Crystal, Case, Theory, Remark, Adsorption energy (negative if bound) [eV]
"NiCp2 adsorbed on Ru(0001), with a quarter layer of O in hcp hollows (2×2)", "intact molecule, surface coverage 0.99 nm^-2", vdW-DF2, "not checked against measurements; partly dissociated, with a bond stretched by over 18%", -1.25